Calculated properties

formula; space group; method; calculated Eg (direct) [eV]
Tl4SeI2; Cmce; HSE06 hybrid DFT; 1.27